Computed values

* Ge3O9Sb2 (space group No. 176), atomically thin sheet, 1 layer: HSE06@PBE calculated smallest direct gap 5.645 eV
* HfWN2 (hafnium tungsten nitride) (space group No. 187), (11-20) slab, 5.9 Å film: DFT-PBE work function 4.12 eV
* I2SSb2Se (space group No. 31), Si replacing Sb (5-fold site), 1 in 8: LAK calculated gap between filled and empty levels 0.846 eV
* NaCuAs (space group P63/mmc), (11-20) surface, 8.1 Å film: DFT-PBE work function 4.44 eV
* SSeTlYb(11-20) slab (space group No. 160), 4.2 Å film: PET-OMat-S (machine-learned potential) surface energy 0.37 J/m2
* 4H-zinc(II) selenide(10-10) slab, 6.9 Å film: DFT (r2SCAN) electron affinity 3.80 eV [experiment: ZnSe (F-43m): electron affinity 4.09 eV (approximate value)]
* CN2Ti3 (space group No. 164): revPBE density of states within about 0.2 eV of the Fermi level 0.376 states/eV per atom
* AlB2-type yttrium diboride: DFT (r2SCAN) lattice constant a 3.299 Å, lattice constant c 3.866 Å, density 5.038 g/cm³, mean distance to the nearest neighbour 2.174 Å, mean distance from Y to its 12 nearest neighbours 2.714 Å [experiment: a = 3.304, c = 3.846 Å (AlB2 type), density 5.05 g/cm³ (AlB2 type, calculated from the unit cell)]